DFT results

Task: estimate the HSE result for AcScTeO6 [P312, no. 149] (+2% strain along [0001], no Poisson relaxation).
Answer: average nearest-neighbor distance 2.018 Å, minimum first-shell coordination distance d_min of Ac 2.567 Å and longest Ac–neighbour distance in the first coordination sphere 2.567 Å

Q: What does r²SCAN give for HgSiN2 [I-42d, no. 122] (at the lattice parameters of CdSiN2)?
A: The average nearest-neighbor distance is 1.877 Å and the ⟨d⟩ from the Hg site to its 4 NNs is 2.317 Å.

Task: estimate the r²SCAN result for ZrAuZn2 [Fm-3m, no. 225] (at the lattice parameters of TiAuZn2).
Answer: average nearest-neighbor distance 2.696 Å and ⟨d⟩ from the Zr site to its 8 NNs 2.696 Å

Q: What does r²SCAN give for NaLiRaSnSe4 [I-4, no. 82] (+3.6% strain along [001], no Poisson relaxation)?
A: The average nearest-neighbor distance is 2.720 Å, the minimum first-shell coordination distance d_min of Sn is 2.543 Å and the longest Sn–neighbour distance in the first coordination sphere is 2.543 Å.

Task: estimate the HSE result for Bi2O2Se [I4/mmm, no. 139] ([001]–[110] shear strain: +3%).
Answer: average nearest-neighbor distance 2.467 Å, minimum first-shell coordination distance d_min of Se 3.186 Å and longest Se–neighbour distance in the first coordination sphere 3.876 Å

Task: estimate the HSE result for K2Li3I5 [C2/m] (+3.6% shear strain between [001] and [010]).
Answer: average nearest-neighbor distance 2.938 Å, minimum first-shell coordination distance d_min of Li 2.733 Å and longest Li–neighbour distance in the first coordination sphere 3.153 Å

Q: What does r²SCAN give for hcp Ru [P63/mmc, no. 194] (+3% strain along [11-20], no Poisson relaxation)?
A: The average nearest-neighbor distance is 2.649 Å, the minimum first-shell coordination distance d_min of Ru is 2.649 Å and the longest Ru–neighbour distance in the first coordination sphere is 2.782 Å.

Task: estimate the HSE06+D3 result for NaBO2 [C2/c, no. 15] (at the lattice parameters of AgBO2).
Answer: average nearest-neighbor distance 1.668 Å and ⟨d⟩ from the Na site to its 2 NNs 2.263 Å

Q: What does r²SCAN give for WP2 [Cmc21, no. 36] ((001) plane strained biaxially by +2%, remaining dimensions unchanged)?
A: The average nearest-neighbor distance is 2.291 Å, the minimum first-shell coordination distance d_min of P is 2.177 Å and the longest P–neighbour distance in the first coordination sphere is 2.177 Å.

Task: estimate the r²SCAN result for Hg4SiGe3 [R3m, no. 160] (at the lattice parameters of Sn4SiGe3).
Answer: average nearest-neighbor distance 2.694 Å and ⟨d⟩ from the Hg site to its 4 NNs 2.942 Å

Task: estimate the r²SCAN+D3(BJ) result for PtSeTe [C2/m, no. 12] ([010]–[001] shear strain: +0.75%).
Answer: average nearest-neighbor distance 2.575 Å, minimum first-shell coordination distance d_min of Pt 2.522 Å and longest Pt–neighbour distance in the first coordination sphere 2.684 Å

Task: estimate the r²SCAN result for Ca3ZnAl3Ga2 [P-62m, no. 189] (at the lattice parameters of Ca3ZnAl3Sn2).
Answer: average nearest-neighbor distance 2.922 Å and ⟨d⟩ from the Ga site to its 9 NNs 3.046 Å

Q: What does HSE give for MgGeP2 [I-42d, no. 122] ([100]–[001] shear strain: +2.25%)?
A: The average nearest-neighbor distance is 2.378 Å, the minimum first-shell coordination distance d_min of Ge is 2.323 Å and the longest Ge–neighbour distance in the first coordination sphere is 2.339 Å.

Q: What does r²SCAN give for Sc2Ru2Al [Immm, no. 71] ((001) plane strained biaxially by +1.6%, remaining dimensions unchanged)?
A: The average nearest-neighbor distance is 2.634 Å, the minimum first-shell coordination distance d_min of Al is 2.583 Å and the longest Al–neighbour distance in the first coordination sphere is 2.583 Å.

Q: What does r²SCAN give for Mg2CdZnO4 [P4mm] (-4.5% biaxial strain in the (001) plane, other dimensions held)?
A: The average nearest-neighbor distance is 2.038 Å, the minimum first-shell coordination distance d_min of Mg is 1.973 Å and the longest Mg–neighbour distance in the first coordination sphere is 2.105 Å.

Q: What does r²SCAN give for VCo3Al2 [P4/mmm] (on the lattice of VCo3Ga2)?
A: The average nearest-neighbor distance is 2.460 Å and the ⟨d⟩ from the Al site to its 12 NNs is 2.537 Å.

Q: What does r²SCAN give for Pb2MgSnSe4 [P2/m, no. 10] (+2.25% strain along [010], no Poisson relaxation)?
A: The average nearest-neighbor distance is 2.928 Å, the minimum first-shell coordination distance d_min of Se is 2.825 Å and the longest Se–neighbour distance in the first coordination sphere is 3.154 Å.

Q: What does r²SCAN give for In3AlBi4 [P-4m2, no. 115] (at the lattice parameters of In3AlSb4)?
A: The average nearest-neighbor distance is 2.780 Å and the ⟨d⟩ from the Bi site to its 4 NNs is 2.797 Å.

Task: estimate the r²SCAN result for Sr2RuInO6 [Fm-3m, no. 225] (at the lattice parameters of Sr2RuAlO6).
Answer: average nearest-neighbor distance 2.045 Å and ⟨d⟩ from the In site to its 6 NNs 1.991 Å

Q: What does rVV10 give for SnSTe [P-6m2, no. 187] (at the lattice parameters of TiSTe)?
A: The average nearest-neighbor distance is 2.862 Å and the ⟨d⟩ from the Sn site to its 6 NNs is 2.862 Å.

Q: What does r²SCAN give for NaBaSb [P4/nmm, no. 129] (at the lattice parameters of NaBaAs)?
A: The average nearest-neighbor distance is 3.162 Å and the ⟨d⟩ from the Sb site to its 9 NNs is 3.271 Å.

Q: What does r²SCAN give for ZnCd4SSeTe3 [Cm] (on the lattice of Mg4ZnSSeTe3)?
A: The average nearest-neighbor distance is 2.571 Å and the ⟨d⟩ from the Cd site to its 4 NNs is 2.716 Å.

Task: estimate the r²SCAN result for ZrZnGa [C2/m] (on the lattice of ZrAuGa).
Answer: average nearest-neighbor distance 2.669 Å and ⟨d⟩ from the Zn site to its 10 NNs 2.876 Å

Q: What does HSE give for AlSb [F-43m] (+0.75% shear strain between [110] and [001])?
A: The average nearest-neighbor distance is 2.667 Å, the minimum first-shell coordination distance d_min of Al is 2.667 Å and the longest Al–neighbour distance in the first coordination sphere is 2.675 Å.